PET-OMat-S (machine-learned potential) predicts that a Pd-on-Au substitution in hexagonal AuAg$_{3}$ in P6$_{3}$/mmc, no. 194 (substituted fraction x = 1/6) has an energy of substitution of -0.01 eV.

PBEsol predicts that a P-on-O substitution (4-fold site) in trigonal HgZnO$_{2}$ in P3m1, no. 156 (substituted fraction x = 1/18) has an energy of substitution of 2.88 eV.

PBEsol gives a Ni-on-Mn substitution in hexagonal MnTe (manganese(II) telluride) in P6$_{3}$/mmc, no. 194 (substituted fraction x = 1/18) (remark: doubtful) an energy of substitution of 0.15 eV.

PBEsol gives an Al-on-Ge substitution (site 2 of 4) in monoclinic Ge$_{2}$SiN$_{4}$ in Pm, no. 6 (substituted fraction x = 1/8) an energy of substitution of -0.94 eV.